Simulation summary

Calculations on WAlO<sub>4</sub> in C2/m, No. 12 (+3% biaxial strain in the (100) plane, other dimensions held) with GLLB-SC (remark: doubtful) yield a hole mass (harmonic mean over directions) of 7.323 m_e.
With DFT-PBEsol, we obtain for Ti<sub>3</sub>WCu<sub>3</sub> in R3m, No. 160 a volume of 14.3 Å³/atom.
With evGW0@r2SCAN, we obtain for cyclododecasulfur (sulphur) (-3% biaxial strain in the (001) plane) a calculated smallest direct gap of 3.722 eV.
Calculations on Sr<sub>3</sub>Mg<sub>2</sub>Ag<sub>2</sub>P<sub>4</sub> in P-3m1, No. 164 with BLYP (remark: doubtful: it includes the strain energy of another functional's geometry) yield a formation energy of -0.98 eV/atom.